First-principles data

[LDA] Zn₂ScSi in No. 123: minimum optical phonon frequency ω_min at the Γ point (imaginary modes negative) = 122.6 cm^-1
[HSE06] SnInMg₂Sr in No. 107, shear strain of +1.8% between the [110] and [001] directions: minimum optical phonon frequency ω_min at the Γ point (imaginary modes negative) = 72.43 cm^-1
[PBEsol] Al₂GaN₃ in No. 186, at a pressure of 16 GPa: minimum optical phonon frequency ω_min at the Γ point (imaginary modes negative) = 87.09 cm^-1, mean κ_lat (T = 300 K) = 182.8 W/m·K, 300 K lattice thermal conductivity (LTC) transverse to the c axis = 221.5 W/m·K, lattice contribution to the c-axis thermal conductivity at 300 K = 105.5 W/m·K, average lattice thermal conductivity of the isotopically pure crystal at 300 K = 194.1 W/m·K
[PBEsol] Cd₃ZnSSe₂Te in No. 8, +1% uniaxial deformation along [010]: minimum optical phonon frequency ω_min at the Γ point (imaginary modes negative) = 31.89 cm^-1
[PET-MAD-S 1.6 (machine-learned potential)] ZnHg₂PbSe₄ in No. 6: minimum optical phonon frequency ω_min at the Γ point (imaginary modes negative) = 17.08 cm^-1
[PET-OMat-S (machine-learned potential)] MgHfSe3 in R-3: minimum optical phonon frequency ω_min at the Γ point (imaginary modes negative) = 57.94 cm^-1
[PBEsol] NbCrSr₂O₆ in No. 12, uniaxial strain ∥ [010]: +3%, transverse dimensions constant (remark: not the ground state): minimum optical phonon frequency ω_min at the Γ point (imaginary modes negative) = -37.95 cm^-1
[r2SCAN] InLuY₂Mg₂ in No. 164, +0.75% equibiaxial strain in (0001): minimum optical phonon frequency ω_min at the Γ point (imaginary modes negative) = 75.20 cm^-1